DFT results

Compound	System	Functional	Remark	Result
bixbyite-phase In2O3 (111) surface after fluorination (10.1 × 10¹⁴ F atoms/cm²)	surface In atom (bonded to 3 F and 3 O; 1.8 Å below the surface's top heavy atom)	r2SCAN ΔSCF on r2SCAN+rVV10 geometries	its lab check passed, but had no case like this; one of several forms of this termination; its calibration, in a metal, may not carry over	vacuum-referenced In 3d5/2 core-level binding energy calibrated against one experimental peak 450.61 eV
clean a-InGaZnO4 slab	surface In atom (bonded to 3 O; 1.3 Å below the adsorbate-free surface's top heavy atom) beside reacted Si2H6 (split into H3OSi (with O from the slab, with no bond to the surface) and SiH3 (on O)), coverage 0.86 per nm²	r2SCAN ΔSCF on r2SCAN+rVV10 geometries	its lab check passed, but had no case like this; one small patch, and a learned potential made the glass; its calibration, in a metal, may not carry over; other products may be lower	In 3d5/2 core ionization energy (relative to the vacuum level of the surface with no adsorbate, calibrated using one experimental peak) 450.11 eV
(101) face of alpha-cristobalite SiO2 carrying 4.9 hydroxyls per square nanometre as single silanols	In atom (bonded to 3 C, and to O of the surface) of intact adsorbed InMe3, coverage 0.61 per nm²	HSE06 ΔSCF on r2SCAN+rVV10 geometries	its lab check passed, but had no case like this; its calibration, in a metal, may not carry over	In 3d5/2 core ionization energy (relative to the vacuum level of the surface with no adsorbate, calibrated using one experimental peak) 449.48 eV
pristine InP (110) facet	surface In atom (bonded to 3 P, and to N of the adsorbate; 0.1 Å below the adsorbate-free surface's top heavy atom; one of 2 alike) beside the adsorbed product of the step Hf(NMe2)4 → Hf(NMe2)3* + NMe2*, coverage 0.68 per nm²	HSE06 ΔSCF on r2SCAN+rVV10 geometries	its lab check passed, but had no case like this; its calibration, in a metal, may not carry over; the product may have lower forms	In 3d5/2 core ionization energy (relative to the vacuum level of the surface with no adsorbate, calibrated using one experimental peak) 448.92 eV